According to r2SCAN, the (151) facet of SnInZr (space group #63) has an E_vac − EF of 4.08 eV.